Simulation summary

| crystal | symmetry | case | theory | remark | result |
|---|---|---|---|---|---|
| amorphous In-Zn oxide (In:Zn = 1:1) | - | O atom (neighbours In at 2.08 Å (which has 5 O), In at 2.11 Å (5 O), In at 2.28 Å (6 O), In at 2.49 Å (6 O)), defect-free, quenched sample 1, 1 eV broadening, energy scale calibrated to ZnO's measured peak | LAK with a full core hole on r²SCAN geometries | not checked against measurements; a learned potential made the glass | peak cross-section of the O K-edge absorption (1st of 4 peaks) 0.89 Mb; peak cross-section of the O K-edge absorption (2nd of 4 peaks) 0.70 Mb; peak cross-section of the O K-edge absorption (3rd of 4 peaks) 0.68 Mb; peak cross-section of the O K-edge absorption (4th of 4 peaks) 0.68 Mb |
| titanium at the Σ3 (111) coherent twin boundary with a [1-10] tilt axis in fcc rhodium | - | substitutional solute on the Rh site, 3.2 atoms nm⁻² | r²SCAN + Landauer transport | this method missed its lab check on pure metals' clean boundaries; may not be converged | specific resistance added to the clean boundary's 0.179 fΩ m²; specific resistance 0.253 fΩ m²; mean electron reflection probability 35.8 %; Landauer conductance per area 1.419 ×10¹⁵ S/m² |
| gaseous NbBr2 | - | - | ωB97M(2)//PBE0-D3(BJ) | - | energy of the broken-symmetry doublet relative to the quartet 59.1 kJ/mol |
| Au_Se in free-standing monolayer InSe | - | - | r²SCAN+rVV10 | not checked against measurements | formation energy when neutral (from fcc Au and solid Se) 3.02 eV |
| gaseous AsOBr3 | - | name: tribromooxoarsenic | CCSD(T)//ωB97X-D3(BJ) | not checked against measurements | vertical ionization energy 10.93 eV; adiabatic ionization energy 10.29 eV; vertical electron affinity 1.83 eV; adiabatic electron affinity 3.02 eV; anion vertical detachment energy 3.76 eV |
| amorphous form of Ga2O3 | - | Ga atom (with a share of the trapped electrons; neighbours O at 1.98, 1.99 and 2.20 Å; nearest metal Ga at 2.96 Å; 1.98 Å from the defect) at interstitial H (charge -1; as a hydroxyl; nearest metals Ga at 2.0 Å, Ga at 2.5 Å, Ga at 2.5 Å, Ga at 3.1 Å and Ga at 3.7 Å) | HSE06 ΔSCF on r²SCAN geometries | not checked against measurements; a learned potential made the glass; metals trap two of the electrons, and in HSE06 such forms are almost never as stable as charge +1; without the cell's charged background, about 0.2 eV higher per unit of positive charge | core-level Ga 2p binding-energy shift (relative to its element's mean in the defect-free film) -1.34 eV |
| monoclinic (P21/c) HfO2 with Gd on 12.5% of the cation sites, Ti on 6.25% of the cation sites and compensating vacancies on 3.12% of the O sites | - | stress-free, one quasi-random Hf26Gd4Ti2O62 cell | r²SCAN | - | mean static permittivity (at fixed strain) 19.6; lowest principal static permittivity (at fixed strain) 15.4; middle principal static permittivity (at fixed strain) 19.7; highest principal static permittivity (at fixed strain) 23.9 |
| TaAs | I41md | free-standing 0.67 nm thick (112) film, 6 atomic layers, unlike faces with the top one Ta-terminated | PBEsol on rescaled r²SCAN geometries | this method missed its lab check on elements' work functions | work function (mean of the top and bottom faces) 4.34 eV |